A Ni-for-Zr substitution in monoclinic zirconium oxide (charge -2, spin 1, about C1 symmetry) was studied in DD-PBE0 on HSE06 geometries, where its total nickel spin population equals 1.75 electrons, its total oxygen spin population equals 0.24 electrons and its total zirconium spin population equals 0.02 electrons.